Formula; System; Method; Remark; Result
bare W(110) surface; "reaction [C4H9S]* + TaCl5 → Cl* + [C4H9S]TaCl4 at a full inhibitor layer of butanethiol (bound by BuSH → C4H9S* + ½ H2; 6.1 per nm²), 1.48 nm² periodic slab model"; optB88-vdW//r2SCAN+rVV10; "not checked against measurements; from a constrained structure, not a true saddle"; "ETS − E(separated reactants) 3.12 eV; activation energy from the adsorbed state 3.91 eV"
clean TiN (100) facet; "reaction Ru(chd)(CO)3 → Ru(chd)(CO)2* + CO* (Ru(chd)(CO)3 = tricarbonyl(1,3-cyclohexadiene)ruthenium) at a full inhibitor layer of trimethoxy(propyl)silane (bound by Si(nPr)(OMe)3 → SiC5H13O2* + CH3O*; 1.7 per nm²), less one molecule per cell,, 1.78 nm² periodic slab model"; r2SCAN+rVV10; not checked against measurements; "ETS − E(separated reactants) -0.36 eV; activation energy from the adsorbed state 0.70 eV; change in transition-state energy due to the inhibitor (inhibited − uninhibited, most favorable site on each) 0.56 eV; ΔE, separated reactants → adsorbed products -0.81 eV"
bare Ru(0001) surface; "reaction Ru(acac)2(CO)2 → Ru(acac)2(CO)* + CO* (Ru(acac)2(CO)2 = bis(acetylacetonato)dicarbonylruthenium) at a full inhibitor layer of acetylacetone (enol) (bound by Hacac → C5H7O2* + ½ H2; 2.5 per nm²), 1.57 nm² periodic slab model"; r2SCAN+rVV10; "not checked against measurements; a higher saddle may lie on the way; from a constrained structure, not a true saddle"; "ETS − E(separated reactants) 0.24 eV; activation energy from the adsorbed state 1.43 eV; change in transition-state energy due to the inhibitor (inhibited − uninhibited, most favorable site on each) 4.05 eV"
pristine C54-TiSi2(001); "reaction C5H7O2* + H2O → Hacac + OH* at a full inhibitor layer of acetylacetone (enol) (bound by Hacac → C5H7O2* + H*; 2.6 per nm²), 1.57 nm² periodic slab model"; r2SCAN+rVV10; "this method missed its lab check on layers' densities and losses; the slab has a lower form"; "ETS − E(separated reactants) 0.04 eV; E(separated products) − E(separated reactants) 1.33 eV"
bare Ir(111) surface; "reaction [C4H9S]* + HfCl4 → Cl* + [C4H9S]HfCl3 at a full inhibitor layer of butanethiol (bound by BuSH → C4H9S* + ½ H2; 5.7 per nm²), 1.59 nm² periodic slab model"; optB88-vdW//r2SCAN+rVV10; "not checked against measurements; the top may be a constrained point on the way into the layer"; ETS − E(separated reactants) 2.60 eV
bare Cu(111); "reaction HfCl4 → HfCl3* + Cl* at a full inhibitor layer of 1,3-diisopropylimidazol-2-ylidene (bound by IiPr → IiPr*; 1.3 per nm²), 1.48 nm² cell"; rev-vdW-DF2//r2SCAN+rVV10; "not checked against measurements; the top may be a constrained point on the way into the layer"; "ETS − E(separated reactants) -0.11 eV; change in transition-state energy due to the inhibitor (inhibited − uninhibited, most favorable site on each) 0.52 eV"
a-HfO2 (6.7 OH/nm²); "reaction O-H* + HfCl4 → O-HfCl3* + HCl at a full inhibitor layer of trichloro(propyl)silane (bound by Si(nPr)Cl3 + H* → SiC3H7Cl2* + HCl; 2.5 per nm²), less one molecule per cell,, 1.19 nm² periodic slab model"; optB88-vdW//r2SCAN+rVV10; "not checked against measurements; one patch of a glass that a learned potential made"; "ETS − E(separated reactants) -0.92 eV; activation energy from the adsorbed state 0.88 eV; change in transition-state energy due to the inhibitor (inhibited − uninhibited, most favorable site on each) 0.57 eV; ΔE, separated reactants → adsorbed products -1.24 eV; E(separated products) − E(separated reactants) -0.91 eV"
pristine Si–Co–Si trilayer-terminated CoSi2(111); reaction MoCl5 → MoCl4* + Cl*, 1.10 nm² periodic slab model; optB88-vdW//r2SCAN+rVV10; r2SCAN+rVV10 missed its lab check on barriers; ETS − E(separated reactants) -2.28 eV
a-Al2O3 (7.2 OH/nm²); "reaction [C8H11O2Si]* + Mo(CO)6 → [C8H11O2Si]Mo(CO)5* + CO at a full inhibitor layer of trimethoxy(phenyl)silane (bound by SiPh(OMe)3 + H* → SiC8H11O2* + CH4O; 1.8 per nm²), 1.11 nm² periodic slab model"; ωB97M-V//r2SCAN+rVV10; "not checked against measurements; one patch of a glass that a learned potential made; the slab has a lower form"; "ETS − E(separated reactants) 0.55 eV; activation energy from the adsorbed state 1.27 eV; ΔE, separated reactants → adsorbed products 0.01 eV; E(separated products) − E(separated reactants) 0.10 eV"
hexagonal La2O3(0001) surface with a hydroxyl density of 10.0 OH/nm²; "reaction O-H* + Ru(EtCp)2 → O-Ru(EtCp)* + EtCpH (Ru(EtCp)2 = bis(ethylcyclopentadienyl)ruthenium) at a full inhibitor layer of aniline (bound by aniline + OH* → C6H6N* + H2O; 3.3 per nm²), less one molecule per cell,, 1.20 nm² periodic slab model"; r2SCAN+rVV10; "not checked against measurements; the slab has a lower form; the surface has many forms, and lower ones may exist"; "ETS − E(separated reactants) 1.80 eV; activation energy from the adsorbed state 2.75 eV; change in transition-state energy due to the inhibitor (inhibited − uninhibited, most favorable site on each) 0.50 eV"
amorphous RuO2 film on Ru(0001) bearing 3.8 OH/nm² (model of the native oxide on Ru); "reaction Hf(NMe2)4 → C8H23HfN4* + H* (by C-H scission; Hf(NMe2)4 = tetrakis(dimethylamido)hafnium) at a full inhibitor layer of butanethiol (bound by BuSH + OH* → C4H9S* + H2O; 3.8 per nm²), 1.57 nm² periodic slab model"; rev-vdW-DF2//r2SCAN+rVV10; "not checked against measurements; an unconfirmed saddle; its electronic state is in doubt; one patch of a glass that a learned potential made"; "ETS − E(separated reactants) 0.56 eV; activation energy from the adsorbed state 1.30 eV; change in transition-state energy due to the inhibitor (inhibited − uninhibited, most favorable site on each) 2.12 eV"
bare Mo(110) surface; "reaction [C8H18O3P]* + Mo(CO)6 → [C8H18O3P]Mo(CO)5* + CO at a full inhibitor layer of octylphosphonic acid (bound by OctPO3H2 → PC8H18O3* + ½ H2; 5.9 per nm²), less one molecule per cell,, 1.54 nm² periodic slab model"; rev-vdW-DF2//r2SCAN+rVV10; "not checked against measurements; from a constrained structure, not a true saddle; the reference layer relaxed to a lower form"; "ETS − E(separated reactants) 5.70 eV; activation energy from the adsorbed state 6.20 eV"